First-principles data

Crystal, Symmetry, Functional, Remark, Result
monoclinic Bi2Sr5, C2/c, r2SCAN+rVV10, -, average volume per atom 42.6 Å³ per atom
tetragonal Zn3La2Sr, P4/mmm, r2SCAN, -, L* value 83; a* coordinate in CIELAB color space -4; b* value 1; chroma (C*ab) 4
MgCu2Ga, Fm-3m, r2SCAN, -, avg. Bader charge (Mg) 1.60 e; avg. Bader charge (Cu) -0.65 e; avg. Bader charge (Ga) -0.30 e
Zr2Cu5Zn12, R-3m, r2SCAN, "metallic, and in good metals electrons carry most of the heat", Pugh's ratio B/G 1.97; P-wave velocity VP 5.08 km/s; transverse elastic wave velocity vt 2.79 km/s; mean sound velocity vm 3.11 km/s; θD 384 K; minimum lattice thermal conductivity 1.0 W m⁻¹ K⁻¹
monoclinic PbBe2P2O8, P2_1/c, r2SCAN shifted to the HSE06 gap + SOC, -, optical absorption edge at 1 μm⁻¹ (direct transitions only) 5.64 eV; calculated E_onset − Eg 0.08 eV; optical absorption edge at 10 μm⁻¹ (direct transitions only) 5.74 eV; absorption coefficient at 589 nm from direct transitions 0.00 per μm; limiting efficiency of a 0.5-micrometre-thick solar cell based on the direct absorption spectrum 0.0 %
monoclinic RhCrBr6, C2, r2SCAN+U+rVV10, -, heat of formation -0.78 eV/atom
Na3PmCl6, R3, r2SCAN+rVV10 shifted to the HSE06 gap, 4f levels left out, optical absorption edge at 1 μm⁻¹ (direct transitions only) 6.61 eV; calculated E_onset − Eg 0.08 eV; optical absorption edge at 10 μm⁻¹ (direct transitions only) 6.71 eV; absorption coefficient at 589 nm from direct transitions 0.00 per μm; limiting efficiency of a 0.5-micrometre-thick solar cell based on the direct absorption spectrum 0.0 %
cubic Rh4Ni3SrO12, Im-3, r2SCAN+U, -, heat of formation -1.25 eV/atom